DFT results

According to r²SCAN, an O atom (bonded to 2 In and 2 Zn; 3.35 Å from the defect) at an O vacancy holding one H (charge +1; as H on metal; the missing O was bonded to 1 In, 1 Ga and 1 Zn; nearest metals Ga at 1.8 Å, Zn at 2.1 Å, In at 2.4 Å, Zn at 3.0 Å and Ga at 3.5 Å) in amorphous InGaZnO4 (remark: such values missed their lab check; a learned potential made the glass; includes a lasting rearrangement of the glass) has a NQCC C_Q for ¹⁷O of 2.03 MHz and an asymmetry parameter η of the electric field gradient tensor of 0.53.